With r²SCAN, we obtain for La2RhCu [Amm2] a mean net atomic charge of La from Bader analysis of 1.24 e, a mean net atomic charge of Rh from Bader analysis of -1.47 e and a mean net atomic charge of Cu from Bader analysis of -1.01 e.
Calculations on tetragonal Sr₂PdCu₃Ge₄ [P4̄m2] with r²SCAN yield a mean net atomic charge of Sr from Bader analysis of 1.38 e, a mean net atomic charge of Pd from Bader analysis of -0.65 e, a mean net atomic charge of Cu from Bader analysis of -0.24 e and a mean net atomic charge of Ge from Bader analysis of -0.35 e.
With r²SCAN, we obtain for BaYGa3O7 [Cmm2] a mean net atomic charge of Ba from Bader analysis of 1.63 e, a mean net atomic charge of Y from Bader analysis of 2.30 e, a mean net atomic charge of Ga from Bader analysis of 1.89 e and a mean net atomic charge of O from Bader analysis of -1.37 e.
With r²SCAN, we obtain for trigonal AlSb₂O₆ [P321] a mean net atomic charge of Al from Bader analysis of 2.59 e, a mean net atomic charge of Sb from Bader analysis of 2.80 e and a mean net atomic charge of O from Bader analysis of -1.36 e.